compound & space group & system & functional & remark & result \\
\hline
gas-phase dissociative electron attachment e⁻ + GeMe3F → GeMe2F⁻ + CH3 & - & - & B2GP-PLYP-D3(BJ)//ωB97X-D3(BJ) & not checked against measurements & thermochemical reaction threshold ΔE(0 K) 1.74 eV \\
atomic Cl adsorbed on amorphous SiO2 with 4.1 Si-CH3 per nm² & - & coverage of 0.69 × 10¹⁴ cm⁻² & ωB97M-V//r2SCAN+rVV10 & not checked against measurements; one small patch, and a learned potential made the glass; at best metastable, as a reacted form is lower in r2SCAN+rVV10 & E_ads (negative for stable adsorption) -0.24 eV; energy of adsorption from half an isolated Cl2 molecule 1.01 eV \\
clean (100)-oriented TiN surface & - & tetrakis(dimethylamido)hafnium adsorbed on a full inhibitor layer of ethanol (bound by EtOH → C2H5O* + ½ H2; 6.7 per nm²), surface cell area 1.78 nm², p = 10 Pa & transition-state theory on r2SCAN+rVV10 & not checked against measurements; with estimated vibrations & base-10 logarithm of the equilibrium fractional coverage of the intact adsorbate at 250 °C, without reactions -10.6 \\
ferroelectric o-phase (Pca21) Hf0.5Zr0.5O2 (111) layer between two grounded Ru (0001) contacts & - & 6 cation planes thick, ordered alloy, hcp Ru strained to fit the film, abrupt single-domain model, polarization counted from cubic fluorite, with 1/2 O removed for each outermost cation at its top interface, polarized toward the top interface, planes counted from the interface that the polarization points away from & r2SCAN+rVV10 & not checked against measurements & layer-averaged cation Bader charge (cation layer 1) 2.56 e; layer-averaged cation Bader charge (cation layer 2) 2.67 e; layer-averaged cation Bader charge (cation layer 3) 2.67 e; layer-averaged cation Bader charge (cation layer 4) 2.67 e; layer-averaged cation Bader charge (cation layer 5) 2.67 e; layer-averaged cation Bader charge (cation layer 6) 2.30 e \\
HfO2:(Nb,N) in the polar Pca2₁ phase, 12.5% cation-site Nb and 6.25% anion-site N & - & zero stress, one Hf28Nb4O60N4 special quasirandom structure (SQS) & DFT (PBEsol) & not checked against measurements & a 5.219 Å; b 4.999 Å; cell parameter c 5.035 Å \\
O-covered Ir(111) (0.25 ML, fcc sites, 2×2) & - & Br atom (bonded to Br, and to Ir of the surface) of intact adsorbed Br2, coverage 0.98 × 10¹⁴ cm⁻² & r2SCAN ΔSCF on r2SCAN+rVV10 geometries & at best metastable, as a reacted form is lower & binding energy E_b of the bromine 3d5/2 level with respect to the Fermi energy after calibration to one experimental line 68.77 eV \\
Ir(CO)⁻ + N2 channel of dissociative attachment to Ir(CO)(N2) in the gas phase & - & - & B2GP-PLYP-D3(BJ)//ωB97X-D3(BJ) & not checked against measurements; includes a large, rough spin-orbit shift & thermochemical reaction threshold ΔE(0 K) -0.30 eV \\
reaction Rh(EtCp)(cod)(g) + 30 H2O(g) → Rh(s) + 15 CO2(g) + 81/2 H2(g) & - & cod: 1,5-cyclooctadiene & r2SCAN+rVV10//rev-vdW-DF2 & this method missed its lab check, putting depositions too far uphill & electronic energy of reaction 18.01 eV; Gibbs reaction energy at 200 °C, all gases at 1 bar each -1.96 eV; Gibbs reaction energy at 300 °C, all gases at 1 bar each -4.62 eV; Gibbs reaction energy at 400 °C, all gases at 1 bar each -7.39 eV \\
bulk InF3 & R-3c & etch reaction InF3(s) + C2H6(g) → InF2(C2H5)(g) + HF(g) & rev-vdW-DF2//r2SCAN+rVV10 & only r2SCAN+rVV10 has a lab check's verdict & overall reaction energy per atom removed 3.28 eV \\
O-site Cl dopant in a-In2O3 & - & O site, first-shell In at 2.05, 2.11, 2.20 and 2.23 Å in the undefected cell & HSE06 (relaxed in HSE06) & a learned potential made the glass; not checked against measurements; one site in one model & incorporation energy of ½Cl2 into the O vacancy (initial charge 0, final charge +1, Fermi energy at the CBM, negative if exothermic) -1.27 eV; incorporation energy of ½Cl2 into the O vacancy (initial charge +2, final charge +1, Fermi energy at the CBM, negative if exothermic) -1.08 eV \\
thermal ALD of TiAl on Al-terminated γ-TiAl(110) from TiI4, then AlH3(N(CH3)3) & - & doses: 10 Pa for 2 s then 100 Pa for 10 s, with 5 s purges & a mean-field microkinetic model on RPBE//rev-vdW-DF2 (worse than guessing on published processes) & this model missed its lab check; some by-products' volatility is assumed; the cycles deposit an excess of the co-reactant's metal; the co-reactant alone keeps depositing its own metal & net growth per cycle (GPC) of Al at 300 °C 17 atoms/nm²; net growth per cycle (GPC) of Ti at 300 °C 0.13 atoms/nm² \\
F-for-O substitution in amorphous In-Zn oxide with 1 In to every 1 Zn & - & replacing O that was bonded to Zn at 1.93, 1.95 and 2.18 Å and In at 2.05 Å, Fermi energy at the conduction band edge, with respect to ½F2 and ½O2 & DD-PBE0 & a learned potential made the glass; not checked against measurements; one site in one model; includes a lasting rearrangement of the glass & formation energy of the defect in the -1 charge state 3.28 eV \\
low-density a-InGaZnO4 (ρ = 4.75 g/cm³) & - & O atom (bonded to 1 In and 2 Zn; 2.53 Å from the defect) at interstitial H (charge +1; as a hydroxyl; nearest metals In at 2.6 Å, In at 2.6 Å, Zn at 3.7 Å, Zn at 3.7 Å and Zn at 3.8 Å) & r2SCAN meta-GGA & not checked against measurements; a learned potential made the glass; without the cell's charged background, about 0.2 eV higher per unit of positive charge; with the core hole its sign may differ & initial-state ΔBE(O 1s) vs. the O mean in the defect-free film -0.62 eV; initial-state O 1s core-level shift (CLS) from the same atom's binding energy in the pristine structure -0.18 eV \\
Al(CH3CH(CH2)CH3)F* decomposition to AlF* and CH3CH(CH2)CH3* on the Al termination of Al3Ti(110) & - & - & harmonic transition-state theory on optB88-vdW//rev-vdW-DF2 & the same calculation in rev-vdW-DF2 missed its lab check on barriers & log10 k_f(200 °C) in s⁻¹ 7.3; log10 k_f(300 °C) in s⁻¹ 8.4; log10 k_f(400 °C) in s⁻¹ 9.0; log10 of the reverse rate constant in s⁻¹ at 300 °C, per site at unit coverages 12.9 \\
pristine (001) facet of C54-type TiSi2 & - & surface Ti atom (bonded to 7 Si, and to F of the adsorbate; level with the adsorbate-free surface's top heavy atom; one of 2 alike) beside reacted octafluorocyclobutane (split into F (on Ti), C4F5 (on Ti) and 2 × F (on Si and Ti)), coverage 0.64 × 10¹⁴ cm⁻² & PBEsol ΔSCF on r2SCAN+rVV10 geometries & its lab check passed, but had no case like this; the thin slab distorts; the surface is metastable, as it has a lower form; its calibration, in a metal, may not carry over; other products may be lower & binding energy E_b of the titanium 2p3/2 level with respect to the Fermi energy after calibration to one experimental line 454.01 eV \\
(100) face of bare copper & - & ordered monolayer of the amine C8H19N (R-NH2 → RNH2*, R = octyl), areal density 5.26 nm⁻², 2-molecule supercell & rev-vdW-DF2 & - & gauche defect count of the molecular tails 0 per cell; mean molecule–substrate bond count 1 per molecule; average N–Cu bond length (molecule–surface) 2.17 Å \\
Hf0.5Zr0.5O2 (polar orthorhombic Pca2₁) doped with Al on 6.25% of the cation sublattice and charge-balanced by vacancies on 1.56% of O sites & - & (001) growth plane, -1% biaxial strain, disorder represented by a single quasi-random Hf15Zr15Al2O63 supercell & r2SCAN+rVV10 & - & mean Born effective charge on Al atoms 3.37 e; mean Born effective charge on Hf atoms 5.20 e; mean Born effective charge on Zr atoms 5.29 e; mean Born effective charge on O atoms -2.60 e \\
gas-phase reaction SnMe3(NiPr2) → SnMe3 + NiPr2 & - & - & CCSD(T)//PBE0-D3(BJ) & not checked against measurements & bond dissociation enthalpy at 298 K 267.9 kJ/mol \\
clean Si0.25Ge0.75(001)-2×1 & - & band of the antisymmetric Si-Cl stretch of Cl bonded to Si (one mode per cell) at the reacting site after the step SiH2Cl2(g) → SiHCl2* + H* (at the two atoms of one dimer (bare Si and bare Si)), cell area 2.5 nm² & r2SCAN+rVV10 & the product may have lower forms & ⟨d⟩ of the stretching bonds 2.055 Å; Cartesian spring constant between the bonded atoms along the internuclear axis 14.5 eV/Å² \\
gaseous RhCl(CO) & - & - & ωB97M-V//ωB97X-D3(BJ) & the singlet is spin-contaminated, so the true gap may be twice this & E_S − E_T 21.3 kJ/mol \\
Hf-for-Zr substitution at a (011)-plane 90° domain wall with head-to-tail polarization in the Pca2_1 phase of Hf0.5Zr0.5O2 & - & a twin that exchanges b and c, by the operation (a,c,b), cations ordered in planes that alternate along a, charge 0, defect at (0.5, 0.5, 0) of the non-polar parent's cell, one defect per 75 Å² of wall, wall moving with oxygen staying in its cation tetrahedron & LDA on r2SCAN+rVV10 geometries & not checked against measurements & migration barrier for the domain-wall step through the defect, easier direction 0.066 eV; harder-direction activation barrier for a domain-wall step across the defect 0.109 eV; overall migration barrier of the domain wall past the defect in the easier direction 0.119 eV; overall migration barrier of the domain wall past the defect in the harder direction 0.122 eV; DW migration barrier, defect-free, same wall area 0.088 eV \\
gaseous ZnMe2(SMe2) & - & name: (dimethyl sulfide)dimethylzinc & ωB97M-V//ωB97X-D3(BJ) & - & positive-ion energy change on relaxing from the neutral's geometry -0.95 eV \\
Si-Si bond cleavage in Si(SiH3)2(OH)-SiH3 (a cluster model of silicon) by HF in aqueous solution & - & no further explicit waters, etchant at 1 mol/L, direct path with no adduct & DLPNO-CCSD(T)/CBS//B3LYP-D4 plus ωB97M-V/SMD solvation & this method missed its lab check; the change with temperature is unreliable & log10 of the pseudo-first-order Eyring rate constant per bond in s⁻¹ at 80 °C and 1 mol/L etchant -14.2 \\
gaseous Si(CH3)3(N(C(CH3)(NCH(CH3)2))(CH(CH3)2)) & - & p = 10 Pa, p(N2) = 100 Pa & unimolecular rate theory on r2SCAN-D4//PBE0-D3(BJ) & the same calculation in ωB97M-V missed its lab check on main-group rates; faster routes may be missing & log10 of the upper-bound overall first-order rate of one-step unimolecular decomposition in s⁻¹ at 100 °C -16.5; log10 of the upper-bound overall first-order rate of one-step unimolecular decomposition in s⁻¹ at 200 °C -9.2; log10 of the upper-bound overall first-order rate of one-step unimolecular decomposition in s⁻¹ at 300 °C -4.0; log10 of the upper-bound overall first-order rate of one-step unimolecular decomposition in s⁻¹ at 400 °C -0.3; temperature at which the upper bound on the total single-step unimolecular decomposition rate constant reaches 0.01 s⁻¹ 350 °C \\